Task: estimate the DD-r2SCANH result for In_Al in tetragonal ZnAl2Te4 [P-42m, No. 111] (1 out of 8).
Answer: computed widest gap near the Fermi level 2.311 eV and computed gap between filled and empty levels 2.311 eV

Q: What does BLYP give for Mg4La2RhAg [Amm2]?
A: The density of states within about 0.4 eV of the Fermi level is 0.629 states/eV per atom.

Q: What does SevenNet-l3i5 (machine-learned potential) give for the (010) surface of orthorhombic V3C [Pnma, No. 62] (13.1 Å thick film)?
A: The surface energy is 3.07 J/m².

Q: What does r2SCAN+D3(BJ) give for monoclinic InAt3 [C2/m, No. 12]?
A: The hole mass (harmonic mean over directions) is 0.959 m_e.

Q: What does HSE06 give for triclinic Sn2PbGe2STe4 [P1, No. 1]?
A: The computed band gap is 0.88 eV.

Q: What does PBEsol give for the (100) surface of WPd2 [Immm] (6.9 Å film)?
A: The work function is 4.77 eV.

Task: estimate the PBEsol result for the (101) surface of tetragonal Cr2Mn3Al [P4/mmm, No. 123] (10.6 Å thick film) (remark: doubtful).
Answer: work function 4.17 eV

Task: estimate the HSE06 result for V_Rb^{0} in tetragonal RbMgBi [P4/nmm, No. 129] (24-atom host supercell, chemical potentials taken from the elemental phases) (remark: doubtful: it includes the strain energy of another functional's geometry).
Answer: defect formation energy 1.84 eV

Task: estimate the PBEsol result for Bi_Cd in monoclinic ordered CdSnAs0.5Sb1.5 [C2, No. 5] (1 out of 8).
Answer: computed gap between filled and empty levels 0.000 eV

Q: What does optPBE-vdW give for monoclinic In5N2PAs2 [Cm, No. 8]?
A: The density of states within about 0.4 eV of the Fermi level is 0.049 states/eV per atom.

Task: estimate the PBEsol result for Ce substituting for Tb in KTbS2 [R-3m] (1 in 7) (remark: doubtful).
Answer: lattice constant a 4.036 Å, lattice constant c 21.71 Å, mean distance from the doped site to its 6 nearest neighbours 2.776 Å and change in volume per atom 1.102 %

Task: estimate the r2SCAN+D3(BJ)-ATM result for the (001) surface of K2VBr6 [C2/m] (5.9 Å film).
Answer: electron affinity 5.64 eV

Task: estimate the PBEsol result for Ga substituting for Ni (site 2 of 3) in Ba6Ni5O15 [R32] (1 in 5).
Answer: net spin moment of the cell 1 μB and largest spin moment on one atom 0.287 μB

Q: What does PBEsol give for Se_Sb in trigonal ordered In0.5Ga0.5P0.5Sb0.5 [P3m1, No. 156] (1 out of 9)?
A: The computed gap between filled and empty levels is 0.000 eV.

Q: What does TM give for the (11-20) surface of ZnAlSbTe [R3m] (8.7 Å film)?
A: The ionization potential is 5.10 eV.

Task: estimate the HSE06 result for Se_i^{0} in tetragonal RbNaSe [P4/nmm, No. 129] (24-atom host supercell, chemical potentials taken from the elemental phases) (remark: doubtful: it includes the strain energy of another functional's geometry).
Answer: defect formation energy 0.68 eV